We ran r²SCAN on Hf<sub>4</sub>WSi<sub>5</sub> [R-3m] (under an applied pressure of 3 GPa) and found that its unit-cell edge length a is 3.703 angstrom, its c-axis lattice parameter is 45.28 angstrom, its density ρ is 9.617 g/cm3, its mean nearest-neighbor separation is 2.602 angstrom, its shortest Hf–neighbor distance in the first coordination shell is 2.648 angstrom and its longest Hf–X distance (X = first-shell neighbor) is 2.654 angstrom. As measured, ZrRe2 (P63/mmc) has a = 5.27, c = 8.635 Å (MgZn2 type (C14)). When ZrRe2 [P63/mmc] is calculated with GGA-PBE, the unit-cell edge length a is 5.292 angstrom, the c-axis lattice parameter is 8.671 angstrom, the density ρ is 14.64 g/cm3 and the mean nearest-neighbor separation is 2.757 angstrom. We ran GGA-PBE on Fe6BP [C2] and found that its unit-cell edge length a is 12.37 angstrom, its unit cell dimension b is 4.290 angstrom, its c-axis lattice parameter is 8.521 angstrom and its β angle of the conventional unit cell is 132.2 °. We ran GGA-PBEsol on Mg<sub>4</sub>H<sub>7</sub>F [Amm2] (uniaxially strained by -1.5% along [010]) and found that its unit-cell edge length a is 6.050 angstrom, its unit cell dimension b is 6.236 angstrom, its c-axis lattice parameter is 6.392 angstrom, its density ρ is 1.698 g/cm3, its mean nearest-neighbor separation is 1.918 angstrom and its shortest H–neighbor distance in the first coordination shell is 1.903 angstrom. We ran r²SCAN on InAlO<sub>3</sub> [R3m] and found that its unit-cell edge length a is 3.243 angstrom, its c-axis lattice parameter is 17.94 angstrom, its density ρ is 5.787 g/cm3 and its mean nearest-neighbor separation is 1.936 angstrom. Measurements on unstrained NbSi2 (hexagonal, P6222) find a = 4.796 Å (X-ray diffraction) and a density of 5.45 g/cm³. We ran r²SCAN on C40 niobium disilicide ((0001)-plane biaxial strain: -3.6%) and found that its unit-cell edge length a is 4.621 angstrom, its c-axis lattice parameter is 6.672 angstrom, its density ρ is 6.020 g/cm3, its mean nearest-neighbor separation is 2.580 angstrom, its shortest Si–neighbor distance in the first coordination shell is 2.567 angstrom and its longest Si–X distance (X = first-shell neighbor) is 3.270 angstrom. Experimentally, CdGeP2 (I-42d) has a = 5.74, c = 10.776 Å (chalcopyrite, 298 K) and a density of 4.48 g/cm³ (chalcopyrite). We ran r²SCAN on chalcopyrite cadmium germanium diphosphide [I-42d] and found that its unit-cell edge length a is 5.761 angstrom, its c-axis lattice parameter is 10.83 angstrom, its density ρ is 4.564 g/cm3 and its mean nearest-neighbor separation is 2.393 angstrom. We ran GGA-PBEsol on InCuO [Cmme] (under an applied pressure of 5 GPa) and found that its unit-cell edge length a is 6.013 angstrom, its unit cell dimension b is 8.829 angstrom, its c-axis lattice parameter is 3.337 angstrom, its density ρ is 7.287 g/cm3, its mean nearest-neighbor separation is 1.987 angstrom and its shortest In–neighbor distance in the first coordination shell is 2.292 angstrom.